Computed values

We ran r2SCAN on orthorhombic NbFeB3 [Cmcm] and found that its volume per atom is 8.8 Å³/atom.
When Y3GeSe2 [Immm] is calculated with r2SCAN, the electric field gradient Vzz at Ge is 2.53 ×10²¹ V/m², the asymmetry parameter η of the Ge EFG tensor is 0.54, the magnitude of the Ge quadrupole coupling constant is 12.0 MHz, the highest nuclear quadrupole resonance frequency of germanium is 1.95 MHz, the electric field gradient Vzz at Se is -1.97 ×10²¹ V/m² and the asymmetry parameter η of the Se EFG tensor is 0.40.
When triclinic Ir4PdB4 [P-1] is calculated with r2SCAN, the bare intraband plasma frequency ħω_p is 3.20 eV, the minimum unscreened plasma energy over polarizations is 2.61 eV, the lowest bulk plasmon energy is 23.60 eV, the total solar absorptance of an opaque surface is 50 %, the daylight transmission at 10 nm thickness is 27 % and the width of the hyperbolic frequency range is 0.00 eV.
When Zr3Co2AuAl3 [P-62m] is calculated with r2SCAN, the Al 3p orbital occupancy per atom is 2.4 and the occupied Al 3p band center relative to the Fermi level is -3.03 eV.
When tetragonal HfTi3Rh2 [P4mm] is calculated with r2SCAN, the interband contribution to ε2 at 3 eV is 15 and the interband contribution to ε2 at 5 eV is 11.
We ran r2SCAN on AmCmV2O8 [I-4m2] and found that its largest sphere-integrated spin magnetic moment is 6.44 μB, its splitting between spin-up and spin-down bands averaged over the top 1 eV of filled states is 0.004 eV, its mean spin splitting ⟨ΔEs⟩ of the empty bands (lowest 1 eV) is 0.005 eV and its energy difference E_non-AM − EAM between the most stable non-altermagnetic and altermagnetic orders is -0.1 meV per magnetic atom.
When orthorhombic Co5NiGa6 [Cmmm] is calculated with r2SCAN, the volume per atom is 11.8 Å³/atom.
We ran HSE06 on triclinic HgRh(SO4)2 [P-1] and found that its calculated band gap is 1.49 eV.
When K2TlRhCl8 [P2/m] is calculated with r²SCAN with spin–orbit coupling, the spin-orbit-induced spin splitting in the valence band is 0.00 meV, the k-linear spin-splitting coefficient of the valence band is 0.00 eV Å, the conduction-band spin splitting Δc is 0.00 meV and the conduction-band spin-splitting constant α is 0.00 eV Å.
When Pt2Cu2Ge [R-3m] is calculated with r2SCAN, the abs. cross section per particle volume (small sphere in water, 400–700 nm) is 21 μm²/μm³ and the abs. cross section per particle volume (small sphere in water, 700–1350 nm) is 4.6 μm²/μm³.
When cubic Mg3Si6As8 [P4332] is calculated with r2SCAN, the enthalpy of formation is -0.33 eV per atom.
We ran r²SCAN shifted to the HSE06 gap on triclinic PbZnBP2O9 [P-1] and found that its long-wavelength refractive index is 1.77, its ε_inf is 3.14, its index of refraction at 589 nm is 1.82, its double refraction at long wavelengths is 0.067, its optical anisotropy Δn (589 nm) is 0.113 and its direct absorption onset at α = 1 μm⁻¹ is 2.70 eV.
We ran r2SCAN on HfZr2Rh2CuAl3 [Amm2] and found that its ρλ figure of merit along the worst transport axis is 74.5 ×10⁻¹⁶ Ω m².
We ran r2SCAN on monoclinic Sr6PtAg2N [P21/c] and found that its Sr-4d N(EF) per eV per Sr atom is 0.62, its Pt-5d N(EF) per eV per Pt atom is 0.066, its Ag-4d N(EF) per eV per Ag atom is 0.021 and its N-2p N(EF) per eV per N atom is 0.35.
When monoclinic ytterbium(III) bromide [C2/m] is calculated with r²SCAN+rVV10, the nearest-neighbour bond length d(Yb–Br) is 2.76 Å.
When silver hollandite (AgMn4O8) is calculated with r²SCAN+U, the free-carrier plasma frequency is 1.56 eV, the root-mean-square Fermi velocity is 1.64 ×10⁵ m/s, the figure of merit ρ0λ is 35.9 ×10⁻¹⁶ Ω m², the lowest plasma frequency ωp is 1.55 eV, the maximum plasma frequency is 1.56 eV and the resistivity–mean free path product along the best axis is 35.0 ×10⁻¹⁶ Ω m².